Calculations on Gd2YMg2Si3O11N in I-4, tetragonal with r²SCAN (remark: the magnetic order is undecided) yield a total magnetic moment per atom of 0.0 μB/atom.

With r²SCAN, we obtain for Hf2TaNbC4 in R-3m a modulus of elasticity in shear of 215 GPa and an elastic modulus (E) of 515 GPa.

With r2SCAN+rVV10, we obtain for VMoO5 in P4/n, tetragonal a bulk elastic modulus of 36 GPa.

Calculations on the (0 0 1) surface plane of KCuZrS3 in Cmcm, orthorhombic with r²SCAN yield a surface energy of 0.5 J m-2.

Calculations on Bi2Sc2In2S9 in P21/m, monoclinic with r2SCAN+rVV10 yield a mean atomic volume of 23 Å³/atom.

Calculations on KTh2Te2Se in P-3m1 with r²SCAN yield a total magnetic moment per atom of 0.0 μB/atom.

With r2SCAN+rVV10, we obtain for CuZn4S4Cl in P213 a crystallographic density Dx of 4.15 g/cm3, a formation energy with respect to competing phases of 55 meV/atom and an E_coh of 3.32 eV/atom.

Calculations on Bi4NbO7Cl3 in Pc, monoclinic with r2SCAN+rVV10 yield a ΔHf of -1.8 eV/atom.

Calculations on the (6 0 -1) surface plane of NiNbO4 in C2/m, monoclinic with r²SCAN yield a surface energy of 0.8 J m-2.

Calculations on Li2Al2W3TeO16 in P1, triclinic with DD-r2SCANH with spin-orbit coupling yield a DD-r2SCANH minimum direct gap minus fundamental gap of 0.00 eV.

Calculations on Ca5V3O13 in P-6, hexagonal with r²SCAN yield a modulus of elasticity in shear of 31 GPa and an elastic modulus (E) of 82 GPa.

With r²SCAN, we obtain for BaSrZrTi2O8 in C2, monoclinic a mean atomic volume of 13 Å³/atom.